First-principles data

Crystal	Symmetry	System	Theory	Remark	Result
ZrCp(NMe2)3 adsorbed on AlN(0001), with NH2 on three in four of the top Al atoms and NH3 on the rest	-	coverage 1.00 per nm², intact	r2SCAN+rVV10	the slab has an unscreened polarization field	Bader charge on the adsorbate (net, positive for electron loss) -0.01 e; vacuum level shift upon adsorption -0.05 eV
Si(100)(2×1) with 0.5 ML OH and 0.5 ML H paired on each dimer, with OH confined to one side of the row	-	surface Si atom (bonded to H and 2 Si, and to C of the adsorbate; 1.4 Å below the adsorbate-free surface's top heavy atom) beside reacted benzaldehyde (inserted into a surface Si-Si bond), at a coverage of 0.85/nm²	r2SCAN+rVV10	other products may be lower	bonded Si–H distance 1.49 Å; d_min(Si–Si) 2.34 Å; Si-Si bond length (max) 2.36 Å; silicon–carbon bond distance to the adsorbate 1.94 Å
surface-chlorinated monoclinic HfO2(-111) (Cl coverage: 9.2 atoms/nm²)	-	reaction HfH2* + 2 Cl* → Hf vacancy + HfH2Cl2(g) at a top Hf atom (originally bonded to 4 O and 3 Cl), 1.31 nm² supercell	HSE06-D3(BJ)//r2SCAN+rVV10	not checked against measurements; includes the strain of a crowded layer; may include a rearrangement of the surface	etch product desorption energy 3.89 eV
a-Ta2O5 (4.7 OH/nm²)	-	reaction Ru(EtCp)2 → Ru(EtCp)* + EtCp* (Ru(EtCp)2 = bis(ethylcyclopentadienyl)ruthenium), surface cell area 1.27 nm²	ωB97M-V//r2SCAN+rVV10	r2SCAN+rVV10 missed its lab check on barriers; a lower path may exist; one patch of a glass that a learned potential made; the slab has a lower form	activation barrier from the adsorbed state 3.09 eV; apparent barrier (transition state vs. separated reactants) 1.61 eV
near-interface O vacancy with 2 incorporated H atoms in an amorphous Al2O3/bixbyite In2O3(001) stack	-	within non-crystalline Al2O3, 0.1 Å from interface no. 1	TASK	one site in one model; one charge is only metastable; the passivant doesn't stay bonded at the defect; its depth differs with its charge; the same calculation in HSE06 missed its lab check	thermodynamic charge transition level ε(+2/+1) above the valence-band maximum of bixbyite In2O3 5.16 eV; thermodynamic charge transition level ε(+2/0) above the valence-band maximum of bixbyite In2O3 2.76 eV
the gas-phase dissociative electron attachment e⁻ + PGMEA → CH3OCH2CH(O)CH3⁻ + CH3CO	-	parent molecule: 1-methoxy-2-propyl acetate	B2GP-PLYP-D3(BJ)//ωB97X-D3(BJ)	not checked against measurements	thermochemical threshold Eth(0 K) 2.25 eV
fcc aluminum (111) junction with a 7-atomic-plane Ta-terminated rock-salt TaN(111) liner	-	stack listed bottom to top, 16:13:16 surface unit cells, maximum strain 0.5%, twist between close-packed rows of successive crystals 14° then 14°, leads aligned	PBEsol + Landauer transport	the same calculation in r2SCAN missed its lab check on sharp joins of pure metals; an idealized interface; a lower structure may exist	Sharvin-corrected specific resistance 2.82 fΩ m²; mean electron reflection probability 80.7 %; Landauer–Büttiker conductance per unit area 0.2860 ×10¹⁵ S/m²
(0001) face of beta-Si3N4 bearing 6.0 NH2 and 6.0 NH species per square nanometre	-	surface N atom (bonded to H and Si, and to Si of the adsorbate; donating an H bond to N; level with the adsorbate-free surface's top heavy atom) beside the adsorbed product of the step N-H* + SiH2(NEt2)2 → N-SiH2(NEt2)* + HNEt2, at a coverage of 0.67/nm²	HSE06 ΔSCF on r2SCAN+rVV10 geometries	its lab check passed, but had no case like this; the product may have lower forms	N 1s binding energy (referenced to the vacuum level of the adsorbate-free surface, calibrated to one measured line) 401.42 eV; N 1s core-level shift with respect to the substrate line 0.98 eV
a 5-layer stack of WSe2 in AbA BcB AbA BcB CbC stacking	-	sites lettered from the bottom, anions in capitals	optB86b-vdW	not checked against measurements	interplanar spacing across the van der Waals gap between layers 1 and 2 from the bottom 3.197 Å; interplanar spacing across the van der Waals gap between layers 2 and 3 from the bottom 3.199 Å; interplanar spacing across the van der Waals gap between layers 3 and 4 from the bottom 3.199 Å; interplanar spacing across the van der Waals gap between layers 4 and 5 from the bottom 3.187 Å
gas-phase dissociative ionization e⁻ + iPrOH → (CH3)2COH⁺ + H + 2 e⁻	-	parent molecule: isopropanol	ωB97M-V//ωB97X-D3(BJ)	-	thermochemical threshold Eth(0 K) 9.98 eV
N–Se pair (neutral atoms, isolated)	-	lowest unrestricted SCF solution located	scalar-relativistic LDA	unlike r2SCAN's	difference between the numbers of majority- and minority-spin electrons at 0.25 Å 1; difference between the numbers of majority- and minority-spin electrons at 0.4 Å 1
Σ85 (760)[001] symmetric tilt grain boundary in fcc Rh	-	-	DFT-r2SCAN	this method missed its lab check; a lower structure may exist; may depend on the cell's size	grain boundary energy 1.078 J/m2; grain boundary expansion (excess volume per unit area) 0.15 Å
gallium nitride (GaN)	-	sodium dopant on a gallium site, μi = μi(pure element) for every species	rev-vdW-DF2 with HSE06 band edges	not checked against measurements	formation energy with the Fermi level at midgap 4.28 eV; thermodynamically stable charge state at EF = E_VBM + Eg/2 -2 e
anosovite-type tantalum(V) nitride	-	boron dopant on a tantalum site, 8f site, 6-fold N coordination, ⟨d⟩ = 2.09 Å	r2SCAN with HSE06 band edges	a charge may not be stable; a further charge may be stable	most positive stable charge 4 e; lowest stable net charge -2 e
substrate-free 1L-GaSe with one adsorbed Bi atom	-	-	r2SCAN+rVV10	not checked against measurements	neutral defect formation energy relative to bulk Bi 2.31 eV
surface-bound MoOI4 on silicon-terminated tetragonal MoSi2(112)	-	-	rev-vdW-DF2	the surface itself rearranges; some starts fell apart, so it may be short-lived	minimum bond length from adsorbed-species molybdenum to surface silicon 2.52 Å; minimum Mo-Mo bond length between adsorbate and surface 3.34 Å; minimum bond length from adsorbed-species iodine to surface silicon 2.57 Å; minimum bond length from adsorbed-species oxygen to surface silicon 1.68 Å; r_max(Mo–I), adsorbate-internal bonds 3.11 Å; Mo-O bond length of the adsorbed species 1.91 Å
scandium-doped tetragonal ZrO2 (space group P42/nmc) with Sc on 6.25% of its cation sites and compensating vacancies on 1.56% of its O sites	-	Zr30Sc2O63 SQS supercell, one configuration, matched to the polar phase's (001) plane at -1% biaxial strain, own lowest-energy orientation	DFT-r2SCAN	the same calculation in r2SCAN+rVV10 missed its lab check	energy relative to the polar orthorhombic Pca2_1 film 15.1 meV per formula unit
ScAl	Pm-3m	Cl trapped at a vacancy of Sc	PBEsol on rescaled r2SCAN geometries	not checked against measurements	log10 of the vacancy concentration per host atom required to trap 50% of the Cl at 100 °C -16.0; log10 of the vacancy concentration per host atom required to trap 50% of the Cl at 400 °C -9.5; log10 of the vacancy concentration per host atom required to trap 50% of the Cl at 800 °C -6.5
Mo adatom on free-standing graphene with a divacancy	-	-	RPBE on r2SCAN+rVV10 geometries	not checked against measurements; leaving the opening costs more	trans-sheet penetration energy barrier measured from the as-landed position 1.86 eV
Lu–Pt pair (neutral atoms, isolated)	-	lowest-energy electronic solution found, vs. two non-interacting atoms	scalar-relativistic Hartree-Fock	not checked against measurements; lacks spin-orbit coupling, which matters here	interaction energy at a separation of 1.1 Å 169.8 eV; interaction energy at a separation of 1.2 Å 104.9 eV; interaction energy at a separation of 1.3 Å 65.02 eV; interaction energy at a separation of 1.4 Å 40.01 eV; interaction energy at a separation of 1.5 Å 24.27 eV; interaction energy at a separation of 1.6 Å 14.32 eV
O vacancy occupied by two H in amorphous In-Ga oxide with In:Ga = 1:1	-	averaged over sites	HSE06 (relaxed in HSE06)	a learned potential made the glass; not checked against measurements	ΔE per H for filling the vacancy from H2(g), q = 0 (empty) → 0 (filled), EF = E_CBM (negative = favorable) 0.07 eV; ΔE per H for filling the vacancy from H2(g), q = +2 (empty) → 0 (filled), EF = E_CBM (negative = favorable) 0.00 eV
amorphous Al2O3 with 7.2 OH per nm²	-	MoO2Cl2 adsorbed on a full inhibitor layer of pyridine (bound by pyridine → pyridine*; 0.9 per nm²), 1.11 nm² cell	transition-state theory on r2SCAN+rVV10	not checked against measurements; one patch of a glass that a learned potential made; the slab has a lower form; with estimated vibrations	Arrhenius activation energy Ea,des for desorption of the intact molecule, T = 400 °C 1.63 eV; log10(ν_des / s⁻¹) for desorption of the intact molecule at 400 °C 17.3; decadic logarithm of the molecular desorption rate constant in s⁻¹ at 250 °C 1.6; decadic logarithm of the molecular desorption rate constant in s⁻¹ at 400 °C 5.1; decadic logarithm of the molecular desorption rate constant in s⁻¹ at 550 °C 7.3
NH2 adsorbed on a bare TiSi2 (C54) (001) slab	-	non-dissociative adsorption, θ = 0.64 nm⁻²	optB88-vdW	the thin slab distorts; the surface is metastable, as it has a lower form	min. d(N–Ti), adsorbate N to surface Ti 2.25 Å
a-SiO2 (4.1 OH/nm²)	-	reaction MoF6 → MoF5* + F* at a full inhibitor layer of (dimethylamino)trimethylsilane (bound by SiMe3(NMe2) + H* → SiC3H9* + C2H7N; 2.8 per nm²), surface cell area 1.45 nm²	rev-vdW-DF2//r2SCAN+rVV10	not checked against measurements; from a constrained structure, not a true saddle; includes a rearrangement of the surface; one patch of a glass that a learned potential made; the slab has a lower form	apparent barrier (transition state vs. separated reactants) 0.87 eV; activation barrier from the adsorbed state 1.14 eV